We ran evGW0 on SrMg3Zn12S16 [I-43m] and found that its calculated band gap is 4.08 eV. When Al₃BC₃ [P6₃cm] is calculated with DFT-r2SCAN, the K0 is 159 GPa. Experimentally, Al3BC3 (phase not stated) has a bulk modulus of 123 GPa (ceramic). When Nd₅Ni₂Bi(112) [I4/mcm] is calculated with DFT-r2SCAN, the vacuum work function is 2.64 eV. When a neutral V_Zn center in Zn₂GaO₂N [Cmc2₁] is calculated with DFT-r2SCAN, the net moment change per monovacancy (ΔM_vac) is 1.52 Bohr magnetons. When Ag₃AuTe₂ [I4₁32] is calculated with a fit to the RPA's screening (on r2SCAN's bands), the range-separation parameter of the model dielectric function is 1.29 Å⁻¹. We ran DFT-r2SCAN on Sc₄ZnS₂(131) [Cmcm] and found that its surface energy γ is 1.14 J m-2. We ran DFT-r2SCAN on Nb₄MoSn₂Si [I4/mcm] and found that its specific surface energy of the easiest face in its most favourable termination is 0.82 J m-2 and its work function of the most stable termination of the lowest-energy surface is 4.52 eV. When NaCu₂NbS₄ [Ama2] is calculated with r2SCAN, without spin-orbit coupling, over all directions, the electron effective mass m* is 1.91 mₑ. We ran DFT-r2SCAN on Fe₂AlSi [Pm-3m] (remark: the magnetic order is undecided) and found that its net magnetic moment μ is 0.09 Bohr magnetons per atom. When Hf₄GaC₂ [R-3m] is calculated with DFT-r2SCAN, the average volume per atom is 16.3 Å^3/atom. We ran DFT-HSE06 on Na₇Sr₈Mn₈PdH₄₈ [P1] (remark: the magnetic order is undecided) and found that its maximum local moment m_max is 2.53 Bohr magnetons, its net magnetization is 0.07 T and its lowest energy among non-FM spin configurations, referenced to FM is -2 meV per magnetic atom. When sodium zinc orthosilicate [Pc] is calculated with DFT-r2SCAN, the K0 is 85 GPa. When LaTaN3 [P21/c] is calculated with DD-r2SCANH with spin-orbit coupling, the Eg^dir − Eg (DD-r2SCANH) is 0.11 eV. We ran DFT-r2SCAN on Mg8CrIr7F48 [R-3] and found that its average volume per atom is 12.4 Å^3/atom. When a neutral V_Ga center in Ca₃Ag₃Ga₈ [Immm] (Ga-rich chemical potentials) is calculated with DFT-r2SCAN, the defect formation enthalpy ΔHf is 1.42 eV. We ran DFT-r2SCAN on a dilute W solute in Zr₈N₅ [P-4m2] and found that its enthalpy of dissolution per W atom is 1.73 eV, its dissolution energy of tungsten at saturation is 1.82 eV and its W impurity relaxation volume Ω_rel is -6.0 Å^3. We ran DFT-r2SCAN on NaAgGe(011) [Imm2] (remark: on the NaGe side of (011), next to Ge and Na) and found that its r2SCAN activation energy for H₂ dissociation from the gas phase is 0.91 eV and its r2SCAN transition-state energy for H₂ dissociation is 0.91 eV. We ran the study of adsorption in HSE06 (starting from r2SCAN's structures) on Cu₃Be(001) [P4/mmm] (remark: on one of two sides that nearly tie) and found that its H adsorption energy (HSE06) is -0.223 eV. When ScCoSn(201) [Pnma] is calculated with DFT-r2SCAN, the surface energy γ is 1.44 J m-2. When CaLaCoNbO₆ [Pc] is calculated with DFT-r2SCAN, the modulus of rigidity is 65 GPa and the Young's modulus E is 171 GPa. We ran r2SCAN+rVV10 on α-titanium(20-21) and found that its surface energy γ is 2.42 J m-2. Experiment gives Ti (P63/mmc) a mean surface energy of 1.7 J/m². We ran r2SCAN+rVV10 on a neutral Al vacancy in Ca3AlSb3 [Pnma] (remark: unsure) and found that its net moment change per monovacancy (ΔM_vac) is 0.00 Bohr magnetons. When Ag2InBSe4 [I-4] is calculated with r2SCAN, harmonic, the lowest optical phonon frequency ω_opt(Γ) in r2SCAN (< 0 if imaginary) is 19 1/cm, the ω_max(Γ) (r2SCAN, no LO-TO splitting) is 530 1/cm, the r2SCAN minimum phonon frequency ω_min over cell-doubling modes (< 0 if imaginary) is 24 1/cm, the r2SCAN most negative phonon frequency (0 if no imaginary modes) is 0 1/cm, the upper limit of the r2SCAN phonon spectrum is 559 1/cm and the mean phonon wavenumber at the r²SCAN level is 176 1/cm. We ran r2SCAN+rVV10 on the (011) surface of Ba2SiSe4 [P21/m] and found that its surface energy γ is 0.40 J m-2.